Simulation summary

crystal  space group  system  method  computed min. direct gap [eV]
HfSeTe  -  nanosheet  HSE06  1.329
CePbAl2O6  R32, rhombohedral  -2.4% biaxial strain in the (0001) plane  HSE06  1.215